First-principles data

HISS gives amorphous indium gallium oxide (1:5 In:Ga) with one O replaced by N (site average, E_F at the conduction-band edge, referenced to ½N₂ and ½O₂) (remark: a learned potential made the glass; not checked against measurements, and a related check on crystals missed; a single hole may be bound too weakly) an E^f (q = 0) of 4.65 eV.

optB88-vdW on rev-vdW-DF2 geometries predicts that an ordered monolayer of the carboxylic acid C7H6O2 (R-COOH → RCOO* + ½ H2, R = phenyl) on clean Ag(111) (3.97 × 10¹⁴ molecules/cm², 2 per cell) (remark: not checked against measurements) has a SAM formation energy per molecule vs the unfunctionalized surface and gas-phase precursor (negative if exothermic) of -0.80 eV.

LAK on r2SCAN geometries gives an O atom (bonded to 3 Ga at 1.82 to 2.00 Å) in amorphous Ga₂O₃ (defect-free quenched configuration #6) (remark: such values missed their lab check; a learned potential made the glass) a ¹⁷O C_Q of 5.35 MHz.

PBEsol on HSE06 geometries gives B on C's site next to Mg on C's site in C (Fd-3m) (charge 0, spin 1/2, about Cs symmetry, nucleus: C with 4 C at 1.48 to 1.55 Å, 1.48 Å from the atom with the most spin) a ¹³C Fermi contact term a of -10.5 MHz, an anisotropic ¹³C HFC A_aniso (A∥ = A_iso + 2A_aniso) of 1.45 MHz and a spin density integrated over the atom's Voronoi cell of 0.006 electrons.